compound; symmetry; case; functional; remark; E_form [eV]
K₄ThO₄; C2/m; neutral oxygen self-interstitial (Oᵢ), 27 atoms per supercell, pure elements as reference; DFT (LDA); doubtful: it includes the strain energy of another functional's geometry; 0.0
Zr₅Al₂Sb; Fmmm; neutral vacancy on the aluminum sublattice (VAl), 32 atoms per supercell, pure elements as reference; PET-OMat-S (machine-learned potential); -; 2.5
Y₈C₄Bi; C2/m; neutral vacancy on the carbon sublattice (VC) (site 1 of 2), 26 atoms per supercell, pure elements as reference; MACE-MPA-0 (machine-learned potential); -; 1.1
Nb8RuAl3C4; Imm2; neutral C vacancy (site 2 of 2), 32-atom cell, from the pure elements; DFT-HSE06; doubtful: it includes the strain energy of another functional's geometry; 2.9
Hf2Ta2WC5; R-3m; neutral C vacancy (next to 3 Ta and 3 W), 40-atom cell, from the pure elements; r2SCAN+SOC; doubtful: it includes the strain energy of another functional's geometry; -0.4
La₂RuAgC; P4/mmm; neutral lanthanum self-interstitial (Laᵢ), 30 atoms per supercell, pure elements as reference; MACE-MPA-0 (machine-learned potential); -; 3.5
Cu₇GaAl₄; P-1; neutral vacancy on the copper sublattice (VCu) (next to 5 Al, 6 Cu and 1 Ga), 24 atoms per supercell, pure elements as reference; DFT-PBEsol; -; 0.9
AgIn₄SbSe₈; R3m; neutral antimony-on-indium antisite (SbIn) (4-fold site), 28 atoms per supercell, pure elements as reference; DFT-r2SCAN; -; 1.5
Ti₃Ir₂Ga₃; P-62m; neutral titanium-on-iridium antisite (TiIr), 24 atoms per supercell, pure elements as reference; DFT-r2SCAN; -; 3.0
AuInSb; P3m1; neutral Au vacancy, 27-atom cell, from the pure elements; r2SCAN+SOC; doubtful: it includes the strain energy of another functional's geometry; 0.6
Ga₃AlN₂P₂; P1; neutral vacancy on the nitrogen sublattice (VN) (site 3 of 4), 32 atoms per supercell, pure elements as reference; DFT-PBEsol; doubtful: it relaxed to a cell whose proportions differ from the given one's by over 8%; 2.0
Cd5HgS3Se3; P3m1; neutral Se vacancy (next to 1 Cd and 3 Hg), 48-atom cell, from the pure elements; r2SCAN+D4+SOC; doubtful: it includes the strain energy of another functional's geometry; 2.3
VRh₃; P6₃/mmc; neutral rhodium-on-vanadium antisite (Rh_V), V-rich limit, 24-atom supercell; DFT (LDA); doubtful: it includes the strain energy of another functional's geometry; 2.1
Ba₂Ca₂PBiO; I4mm; neutral vacancy on the phosphorus sublattice (VP), 35 atoms per supercell, pure elements as reference; DFT-HSE06; doubtful: it includes the strain energy of another functional's geometry; 3.9
Sc8SnSb5; I-4; neutral Sn-on-Sb antisite (site 2 of 2), 28-atom cell, from the pure elements; DFT-HSE06; doubtful: it includes the strain energy of another functional's geometry; 0.6
AlB₆P₅As₂; Cm; neutral aluminum-on-phosphorus antisite (AlP) (site 2 of 5), 42 atoms per supercell, pure elements as reference; DFT-PBEsol; -; 1.8